Crystal  Space group  System  Theory  Seebeck coefficient at room temperature and a carrier concentration of 1e+18 cm⁻³ [μV K⁻¹]  Seebeck coefficient at room temperature and a carrier concentration of 1e+19 cm⁻³ [μV K⁻¹]  Seebeck coefficient at room temperature and a carrier concentration of 1e+20 cm⁻³ [μV K⁻¹]  Seebeck coefficient at room temperature and a carrier concentration of 1e+21 cm⁻³ [μV K⁻¹]
Mg2TiGeN4  Pmn21  hole carriers  HSE06 + SOC  612  414  226  92